Calculated properties

crystal & space group & system & functional & remark & result \\
\hline
C22H10Cl4N2 & P-1 & at 1.5 GPa & optB88-vdW & doubtful & hole conductivity effective mass (directional harmonic mean) 2.259 m_e \\
NbBi$_2$LiSe$_6$ & #12 & - & r2SCAN meta-GGA & - & hole conductivity effective mass (directional harmonic mean) 0.387 m_e \\
Ca4SbBr5 & C2/m & +1.5% uniaxial strain along [010] & HISS & doubtful & hole conductivity effective mass (directional harmonic mean) 0.602 m_e \\
Ca$_3$P$_2$O$_8$ & #64 & - & r2SCAN meta-GGA & - & hole conductivity effective mass (directional harmonic mean) 2.907 m_e \\
PO2 & Im-3 & - & TASK & - & hole conductivity effective mass (directional harmonic mean) 2.981 m_e; median optical excitation energy 9.563 eV \\
B3 AlAs & - & - & DFT (PBEsol) & - & hole conductivity effective mass (directional harmonic mean) 0.233 m_e \\
C6H10Br2N2Pt & P21/c & - & rVV10 & - & hole conductivity effective mass (directional harmonic mean) 4.662 m_e \\
C12H8AgN5O3 & C2 & external pressure of 4 GPa & PBEsol+D3(BJ) & - & hole conductivity effective mass (directional harmonic mean) 3.348 m_e \\
Cl & #61 & at a pressure of 6 GPa & r2SCAN+rVV10 & - & hole conductivity effective mass (directional harmonic mean) 1.476 m_e \\
Cd2Mg6S5Te3 & P3m1 & +0.5% biaxial strain in the (0001) plane & r2SCAN meta-GGA & - & hole conductivity effective mass (directional harmonic mean) 0.385 m_e; E(ε) − E(0) 0.311 meV/atom; avg. in-plane stress (+ = tension) 0.432 GPa \\
Ca$_3$SrPo$_4$ & #221 & - & TASK & - & hole conductivity effective mass (directional harmonic mean) 0.335 m_e \\
PtCsO$_6$I & #149 & - & TM & doubtful & hole conductivity effective mass (directional harmonic mean) 9.005 m_e \\
C$_{16}$H$_{12}$N$_2$O$_8$PtS$_4$ & #2 & at a pressure of 6 GPa & DFT-LDA & doubtful & hole conductivity effective mass (directional harmonic mean) 5.911 m_e \\
Pb$_2$SeTe & #8 & - & r2SCAN+rVV10 & - & hole conductivity effective mass (directional harmonic mean) 0.195 m_e; median optical excitation energy 2.736 eV \\
ScGaB2O6 & R-3 & - & MS2 & doubtful & hole conductivity effective mass (directional harmonic mean) 2.231 m_e \\
SnAsS$_3$ & #148 & - & rev-vdW-DF2 & - & hole conductivity effective mass (directional harmonic mean) 0.728 m_e \\